Calculations on an unsupported 4-cation-layer (001) slab cleaved from ferroelectric o-Hf0.5Zr0.5O2 (Pca21) (P ∥ c, alt. Hf/Zr planes, F⁻ ads. on (+) face, O swapped for F on (−) face, 1 each per 26 Å²) with r2SCAN+rVV10 (remark: the same calculation in HSE06 missed its lab check; the k-mesh can miss a band edge) yield an ionization energy from the bulk VBM at the positive polar surface of 6.93 eV and an ionisation potential from the bulk valence band maximum at the negatively polarised face of 7.94 eV.